Simulation summary

Q: What does r²SCAN give for CsHfZr$_3$As$_2$Te$_4$ (#6)?
A: The formation energy from the elements is -1.24 eV atom⁻¹.

Q: What does r²SCAN+rVV10 give for ordered BiOI$_{0.2}$Cl$_{0.8}$ (#130)?
A: The formation energy from the elements is -1.40 eV atom⁻¹.

Task: estimate the r²SCAN result for ZnAl2SnSb4 (P-42m).
Answer: formation energy from the elements -0.18 eV atom⁻¹

Q: What does r²SCAN give for Zr$_2$TlC (#166)?
A: The formation energy from the elements is -0.74 eV atom⁻¹.

Q: What does r²SCAN+D4 give for ZrTaTe$_6$ (#6)?
A: The formation energy from the elements is -0.56 eV atom⁻¹.

Task: estimate the r²SCAN result for Th$_4$N$_4$S$_3$ (#38).
Answer: formation energy from the elements -2.05 eV atom⁻¹

Task: estimate the r²SCAN result for HoCr$_6$Ge$_4$ (#5).
Answer: formation energy from the elements -0.20 eV atom⁻¹

Q: What does r²SCAN give for P$_2$O$_5$ (#91)?
A: The formation energy from the elements is -2.00 eV atom⁻¹.
Experiment gives P4O10 (hexagonal, R3c) a formation enthalpy of -2984 kJ/mol (298.15 K, relative to white P).

Q: What does r²SCAN+rVV10 give for Ga$_3$AsS$_3$ (#8)?
A: The formation energy from the elements is -0.68 eV atom⁻¹.

Q: What does r²SCAN give for LiZr$_3$N$_4$ (#139)?
A: The formation energy from the elements is -1.76 eV atom⁻¹.

Q: What does HSE06+D3 give for AlGe$_3$Sb (#62)?
A: The formation energy from the elements is -0.01 eV atom⁻¹.

Task: estimate the r²SCAN+rVV10 result for CrTeSe (#156).
Answer: formation energy from the elements -0.52 eV atom⁻¹

Q: What does r²SCAN give for LiMg$_6$InS$_8$ (#225)?
A: The formation energy from the elements is -1.53 eV atom⁻¹.

Q: What does PBE0 give for RbLuZnF$_6$ (#62)?
A: The formation energy from the elements is -3.39 eV atom⁻¹.

Q: What does r²SCAN give for Ca$_2$Sn (#139)?
A: The formation energy from the elements is -0.43 eV atom⁻¹.

Q: What does r²SCAN+D4 give for Sb$_2$As$_4$Te$_3$ (#164)?
A: The formation energy from the elements is 0.04 eV atom⁻¹.

Q: What does r²SCAN+rVV10 give for TaOBr$_3$ (#11)?
A: The formation energy from the elements is -1.60 eV atom⁻¹.

Q: What does r²SCAN give for ordered NiIn$_{0.5}$Ga$_{0.5}$ (#25)?
A: The formation energy from the elements is -0.26 eV atom⁻¹.

Task: estimate the r²SCAN result for La3Cu3BiSb3 (C2).
Answer: formation energy from the elements -0.91 eV atom⁻¹

Q: What does r²SCAN give for La$_2$Cu$_3$Al$_5$ (#99)?
A: The formation energy from the elements is -0.46 eV atom⁻¹.

Task: estimate the r²SCAN result for half-Heusler TiPdSn (#216).
Answer: formation energy from the elements -0.64 eV atom⁻¹

Task: estimate the r²SCAN result for SnSb (#166).
Answer: formation energy from the elements 0.06 eV atom⁻¹

Task: estimate the HSE06+D3 result for As$_2$Te$_2$S (#166).
Answer: formation energy from the elements -0.04 eV atom⁻¹

Task: estimate the r²SCAN+rVV10 result for Ba$_2$SnO$_2$S$_2$ (#139).
Answer: formation energy from the elements -2.24 eV atom⁻¹